Computed values

Task: estimate the LAK on r²SCAN+rVV10 geometries result for 2H-MoTe2:S (P63/mmc, 6.25% Te-site substitution, [S] = 1.6×10²¹ cm⁻³) (layered crystal in bulk form, neutral dopant superlattice, r2SCAN+rVV10 cell parameters of the undoped host, SOC excluded) (remark: not checked against measurements).
Answer: calculated host E_g without dopants 0.942 eV and calculated E_LUMO − E_HOMO of the doped cell over the sampled k-points 0.787 eV

Q: What does HISS give for Zn on Ga's site next to a vacancy of As in zinc-blende GaAs (F-43m) (net spin 1 μB at charge +1 and 0 μB at charge 0, in a metastable form at charge 0) (remark: one charge is never the lowest (negative U); other motions may carry the capture; one vibration describes it poorly; from an extrapolated curve; such barriers missed their lab check, and real ones can be far lower)?
A: The Marcus-theory energy barrier to electron capture, initial charge +1 is 0.09 eV.

Q: What does r²SCAN+rVV10 give for Ag (single atom) / free-standing pristine 1L InSe (at the minimum-energy position)?
A: The vertical distance from the sheet midplane is 0.02 Å, the Bader effective charge of Ag, positive for electron loss is -0.27 e, the Hirshfeld magnetic moment of Ag is 0.20 Bohr magnetons, the total spin moment of the cell is 1 Bohr magnetons and the shortest Ag–In interatomic distance is 2.79 Å.

Task: estimate the rev-vdW-DF2 result for the reaction CH3CH2I* → C2H5* + I* on Mo(110) precovered with 2.3 acac per nm² (1.75 nm² cell, acac: acetylacetonate) (remark: the layer has a lower arrangement that the search missed).
Answer: r(C···I) of the scissile bond in the transition structure 2.84 Å, imaginary frequency of the transition state (magnitude, rigid slab) 306 cm⁻¹, net Bader charge on the adsorbate in the activated complex -0.43 e and zero-point vibrational energy correction to the forward reaction barrier -0.08 eV

Task: estimate the PBEsol result for the band of the O-H stretch of OH bonded to Si (one mode per cell) at the reacting site before the step Zr-O-H* + HfCl4 → Zr-O-HfCl3* + HCl (earlier: ZrCl4 binds at O-H and loses Cl as HCl, then H2O replaces the grafted group's Cl with OH, releasing HCl (three times)) on hydroxylated α-cristobalite SiO2(101) (single silanols, 4.9 OH/nm²) (lateral cell size 1.6 nm²) (remark: not checked against measurements).
Answer: infrared band strength per cell for out-of-plane polarisation 6.6 km/mol

Q: What does harmonic transition-state theory on optB88-vdW//rev-vdW-DF2 give for the reaction AlH(iPr-amd)* → Al(iPr-amd)* + H* on Al-terminated NiAl(100) (iPr-amd: N,N'-diisopropylacetamidinate) (remark: the same calculation in rev-vdW-DF2 missed its lab check on barriers)?
A: The 200 °C forward rate constant, log10(k/s⁻¹) is 0.1, the 300 °C forward rate constant, log10(k/s⁻¹) is 2.5, the 400 °C forward rate constant, log10(k/s⁻¹) is 4.3 and the base-10 logarithm of the per-site reverse rate constant in s⁻¹ at 300 °C and unit coverages is 2.9.

Q: What does ωB97X-D3(BJ) give for gaseous Fe(CO)4(NMe3)⁻ (doublet, in loosely held pieces, anion of: tetracarbonyl(trimethylamine)iron)?
A: The smallest Fe–C separation is 1.772 Å and the Fe–N separation is 5.083 Å.

Task: estimate the ωB97M-V//ωB97X-D3(BJ) result for the gas-phase dissociation BH(tBu)2⁺ → BH(tBu) + tBu⁺ (remark: not checked against measurements).
Answer: E_diss at 0 K 1.85 eV

Q: What does r2SCAN give for an O atom (bonded to 3 Ga; 2.97 Å from the defect) at interstitial H (charge +1; as a hydroxyl; nearest metals Zn at 2.4 Å, Ga at 2.6 Å, In at 2.7 Å, Ga at 2.9 Å and Ga at 3.3 Å) in amorphous In-Ga-Zn-O (In:Ga:Zn = 1:4:1) (remark: not checked against measurements; a learned potential made the glass; without the cell's charged background, about 0.2 eV higher per unit of positive charge; with the core hole its sign may differ)?
A: The initial-state contribution to the O 1s binding energy shift from the average over O atoms in the defect-free film is 0.04 eV and the O 1s binding energy shift in the initial-state approximation, relative to the same atom without the defect is 0.34 eV.

Q: What does HSE06 give for a vacancy on the O sublattice of rutile GeO2 (P42/mnm, tetragonal) (electrically neutral) (remark: a lower structure may have been missed; this charge state may not be the stable one)?
A: The distance from the vacancy site to its 2 nearest Ge neighbors is 1.77 Å and the distance from the vacancy to the 3rd nearest Ge atom is 2.07 Å.

Task: estimate the r2SCAN result for a Zn atom (bonded to 5 O; 3.37 Å from the defect) at an O vacancy holding two H (charge +2; as one H on metal and a hydroxyl; the missing O was bonded to 4 In; nearest metals In at 2.1 Å, In at 2.3 Å, In at 2.5 Å, In at 2.6 Å and Ga at 3.3 Å) in amorphous In-Ga-Zn-O (In:Ga:Zn = 4:1:1) (remark: such values missed their lab check; a learned potential made the glass).
Answer: nuclear quadrupole coupling constant C_Q of ⁶⁷Zn -13.7 MHz and EFG tensor asymmetry 0.83

Q: What does RPBE//rev-vdW-DF2 give for the reaction Al(hfac)I* → AlI* + hfac* on Al/Cu-terminated θ-CuAl2(101) (hfac: hexafluoroacetylacetonate) (remark: the surface itself rearranges)?
A: The activation barrier relative to the adsorbed reactant is 1.27 eV.

Q: What does HSE06 give for the Zr-Cl pair (Zr_Al–Cl_O) in sapphire (Al2O3) (charge +1, spin 1/2, about C1 symmetry, nucleus: Zr with 5 O at 2.01 to 2.27 Å and 1 Cl at 2.39 Å, part of the defect and with the most spin) (remark: hardly checked against measurements for such a metal; much of the isotropic part may be the PAW potential's error; the isotropic part is numerically unsure by about 3 MHz; the orbital term is left out, and may be large; the isotropic part lacks core polarization)?
A: The A(⁹¹Zr) principal value (smallest in magnitude) is 81.5 MHz, the ⁹¹Zr principal hyperfine coupling constant of intermediate magnitude is 109 MHz and the ⁹¹Zr hyperfine interaction tensor eigenvalue of greatest magnitude is 168 MHz.

Q: What does r²SCAN molecular dynamics give for the Al knock-on in aluminum fluoride AlF3 (α-AlF3, 6 F neighbours, 176-atom supercell at 0 K, PKA direction ≈3° from [11-20], 38° from the closest bond direction, impact parameter 0.2 Å with the Al atom 4.8 Å ahead, single trajectory at E_PKA = 61.6 eV)?
A: The PKA displacement at t = 3.22 fs is 0.66 Å, the PKA displacement at t = 4.87 fs is 0.98 Å, the PKA displacement at t = 7.2 fs is 1.40 Å, the PKA displacement at t = 10.96 fs is 2.06 Å, the PKA displacement at t = 16.43 fs is 2.79 Å and the PKA displacement at t = 24.02 fs is 3.14 Å.

Q: What does HSE06 give for the S-C pair (S_O–C_O) in baddeleyite-type HfO2 (charge -1, spin 1/2, on the O site with 4 Hf at a mean 2.20 Å and the O site with 3 Hf at a mean 2.08 Å, about C1 symmetry, nucleus: Hf with 6 O at 2.08 to 2.31 Å and 1 C at 2.17 Å, 2.17 Å from the atom with the most spin) (remark: this charge is never the stable one; the isotropic part lacks core polarization)?
A: The ¹⁷⁷Hf A-tensor eigenvalue of smallest magnitude is 172 MHz, the ¹⁷⁷Hf principal hyperfine coupling constant (middle by magnitude) is 173 MHz and the largest-magnitude principal value of the ¹⁷⁷Hf hyperfine tensor is 216 MHz.

Task: estimate the transition-state theory on r²SCAN+rVV10 result for the etch step (*Si)2(*SiCl)SnCl → the surface without it + SnCl2(g) (SnCl2 leaving, with its neighbour's Cl; Sn in place of the reacting Si atom) on Si(100)-(2×1), with one Cl on each dimer atom (1.18 nm² cell) (remark: this method missed its lab check on barriers; a structure isn't fully relaxed; for the first to leave a perfect terrace; the products lie above the transition state; the saddle may be that of another motion).
Answer: log10(k/s⁻¹) for barrier crossing at 25 °C -51.7, log10(k/s⁻¹) for barrier crossing at 250 °C -23.0 and log10(k/s⁻¹) for barrier crossing at 600 °C -7.7

Task: estimate the PBEsol result for the O-Cl pair (O_S–Cl_S) in 2H-MoS2 (P63/mmc, hexagonal) (2H polytype, at the measured lattice, charge +1, C3v symmetry, local vibrational mode: the 2nd highest of 3, 2-fold degenerate).
Answer: harmonic vibrational frequency 501 cm⁻¹

Task: estimate the RPBE on r²SCAN geometries result for an extra Mg atom in amorphous Ru50Ti50 (relaxed from the largest voids, mean over sites) (remark: the same calculation in r2SCAN missed its lab check; a learned potential made the glass; single hops understate the barrier to diffusion).
Answer: energy barrier of the most facile single hop 0.75 eV

Q: What does r²SCAN ΔSCF on r²SCAN+rVV10 geometries give for a C atom (in C3H9Si; bonded to 3 H and Si; C-Si 1.86 Å; one of 2 alike) of reacted SiMe3Cl (split into C3H9Si (on O) and Cl (on Zr)) on fluorinated monoclinic ZrO2(001) with 7.5 × 10¹⁴ bridging F atoms/cm² (adsorption density 0.93 nm⁻²) (remark: not checked against measurements; other products may be lower)?
A: The C 1s core-level shift with respect to C bound to 3 H and Si in gaseous trimethylchlorosilane is -0.98 eV, the initial state contribution to the C 1s XPS shift relative to C bonded to 3 H and Si in SiMe3Cl vapour is 0.07 eV and the screening part of the carbon 1s chemical shift, ref. C bound to 3 H and Si in gaseous TMCS is -1.05 eV.

Task: estimate the DD-RSH-CAM result for K on Hf's site in HfZrO4 (P21) (an ordered alloy).
Answer: (2+/+) defect level above the top of the valence band 1.44 eV, (2+/+) defect level below the bottom of the conduction band 5.28 eV, (+/-) defect level above the top of the valence band 2.00 eV, (+/-) defect level below the bottom of the conduction band 4.72 eV, (-/3-) defect level above the top of the valence band 2.34 eV and (-/3-) defect level below the bottom of the conduction band 4.38 eV

Q: What does HSE06 on r²SCAN geometries give for an O atom (neighbours Ga at 1.85 Å (which has 4 O), Ga at 1.89 Å (4 O), Ga at 1.98 Å (5 O), In at 2.49 Å (6 O); 2.43 Å from the defect) at an O vacancy (charge +2; the missing O was bonded to 1 In, 2 Ga and 1 Zn; nearest metals In at 2.0 Å, Ga at 2.3 Å, Zn at 2.4 Å, Ga at 2.4 Å and In at 2.7 Å) in amorphous In-Ga-Zn-O (In:Ga:Zn = 1:3:2) (remark: such values missed their lab check; a learned potential made the glass; includes a lasting rearrangement of the glass)?
A: The electric quadrupole coupling constant C_Q of the O-17 nucleus is 3.81 MHz and the EFG tensor asymmetry is 0.29.

Task: estimate the HISS result for an Ag-on-Ga substitution (Ag_Ga) in CuAu-I ordered In0.5Ga0.5As (μ_tot(q = 0) = 0 μB, μ_tot(q = -1) = 1 μB) (remark: the spin is unsure; such values missed their lab check).
Answer: emission linewidth at 0 K for electron capture by the 0 charge state 0.10 eV and emission FWHM at 0 K for hole capture in charge state -1 0.08 eV

Task: estimate the rev-vdW-DF2//r²SCAN+rVV10 result for the reaction O-H* + SnBr4 → O-SnBr3* + HBr (first ligand exchange) on hydroxylated rutile SnO2(110) at terminal and bridging OH coverages of 4.7 and 4.7 per nm² (1.29 nm² slab cell) (remark: r2SCAN+rVV10 missed its lab check on barriers; a lower path may exist; sensitive to the slab's thickness).
Answer: E_a from the adsorbed state 1.15 eV, saddle-point energy relative to the separated reactants 0.73 eV, activation energy of the reverse reaction starting from the adsorbed products 0.61 eV and overall reaction barrier, maximum energy rise from any state to a subsequent state, including product desorption 1.15 eV

Q: What does HSE06 give for the O-Hf pair (O_i–Hf_La) in hexagonal La2O3 (P-3m1, trigonal) (charge 0, spin 1/2, about Cs symmetry, nucleus: La with 7 O at 2.33 to 2.92 Å, 5.27 Å from the atom with the most spin) (remark: this charge is never the stable one; the isotropic part lacks core polarization)?
A: The ¹³⁹La A-tensor principal component (smallest in magnitude) is -4.88 MHz, the intermediate-magnitude principal value of the ¹³⁹La hyperfine tensor is -6.37 MHz and the largest-magnitude principal value of the ¹³⁹La hyperfine tensor is -6.57 MHz.

Task: estimate the r2SCAN result for a Be-on-O substitution (Be_O) in iridium oxide IrO2 (P42/mnm, tetragonal).
Answer: QTAIM atomic charge q(Be) 1.71 e, Be site moment, m(Be) 0 Bohr magnetons, defect relaxation volume 1.9 Å^3 and d_min(Be-O) 1.61 Å

Q: What does r²SCAN+rVV10//rev-vdW-DF2 give for adsorbed O atom on CO-precovered Ir(111), CO precoverage 3.9 × 10¹⁴ cm⁻² (simulation cell of 1.03 nm² in the surface plane) (remark: the same calculation in rev-vdW-DF2 missed its lab check on clean surfaces)?
A: The energy of formation from H2O(g) and H2(g) is 0.42 eV and the change in adsorbate binding energy from the clean surface (positive = weakened, negative = strengthened) is -0.01 eV.

Task: estimate the r2SCAN result for an O vacancy with Mg in place of Hf beside it near the interface of amorphous HfO2 on amorphous SiO2 (depth in a-HfO2 = 0.3 Å, relative to interface 1) (remark: one site in one model; shallow levels aren't counted).
Answer: equilibrium trap charge state with E_F at E_v of a-HfO2 0.00 e and equilibrium charge state at E_F = E_C in a-HfO2 -2 e

Task: estimate the RPBE on r²SCAN geometries result for Zr diffusing by the vacancy mechanism in RuAl intermetallic (Pm-3m, cubic) (solute Zr substituted for Ru plus an Ru vacancy as the starting pair, whose minimum-energy configuration has Zr on the Al site, rich conditions bounded by the pure elements or by vacancies forming spontaneously, ignoring competing phases) (remark: the same calculation in r2SCAN missed its lab check; an upper bound; diffusion in real samples may be far faster).
Answer: Q with thermal equilibrium vacancies (Ru-rich limit) 3.61 eV and Q with thermal equilibrium vacancies (Al-rich limit) 2.34 eV

Task: estimate the spin-polarized r²SCAN+rVV10 on geometries relaxed without spin result for a tetragonal P4mm KNbO3(001) slab between two Co-terminated CoAl(001) contacts held at the same potential (16 cation planes thick, ending in NbO2 below and KO above, CsCl-type CoAl strained to fit the film, abrupt single-domain model, polarized toward the top interface, reached by spontaneous reversal from the opposite polarity) (remark: the same calculation in HSE06 missed its lab check; sensitive to the k-mesh; carriers spilled into the film in r2SCAN+rVV10, so barriers and fields reflect a pinned band edge, not the interface).
Answer: conduction-band offset from the electrode Fermi level (P away from the interface) 0.42 eV, conduction-band offset from the electrode Fermi level (P toward the interface) -0.24 eV, Schottky barrier for holes Φ_Bp (P away from the contact) 1.56 eV and hole barrier Φ_h at the interface with positive bound polarization charge 2.22 eV

Q: What does r²SCAN+rVV10 on rev-vdW-DF2 geometries give for an ordered monolayer of the aminosilane C15H35NOSi (O-H* + R-SiMe2(NMe2) → O-SiMe2R* + HNMe2, R = 11-hydroxyundecyl) on hexagonal 4H-SiC(0001) with one OH per top-layer Si (molecular coverage 2.44 nm⁻², 1 per periodic cell) (remark: this kind of calculation missed its lab check; on the hexagonally stacked one of this polytype's two terraces; such changes were mostly too negative; the uncoated slab has two close forms, which differ in work function)?
A: The WF shift vs. uncoated substrate (flat-band vacuum-level step) is 0.63 eV.

Task: estimate the r2SCAN result for an O atom (bonded to 4 In; 3.56 Å from the defect) at interstitial H (charge -1; as a hydroxyl; nearest metals Zn at 2.4 Å, In at 2.6 Å, In at 2.6 Å, In at 2.7 Å and In at 2.9 Å) in a-InZnO (In:Zn = 5:1) (remark: not checked against measurements; a learned potential made the glass; metals trap two of the electrons, and in HSE06 such forms are almost never as stable as charge +1; includes a lasting rearrangement of the glass; without the cell's charged background, about 0.2 eV higher per unit of positive charge; with the core hole its sign may differ).
Answer: initial-state contribution to the O 1s binding energy shift from the average over O atoms in the defect-free film -0.14 eV and O 1s binding energy shift in the initial-state approximation, relative to the same atom without the defect -0.23 eV

Q: What does HSE06 on r²SCAN+rVV10 geometries give for wurtzite-type AlN with magnesium substituted on 16.7% and tin on 16.7% of the cation sites (zero stress, single Al32Mg8Sn8N48 SQS, lowest-energy unconstrained switching path found, 48 f.u. reversed) (remark: not checked against measurements)?
A: The transition-state energy for polarization switching, relative to the initial polar state is 71.7 meV per formula unit.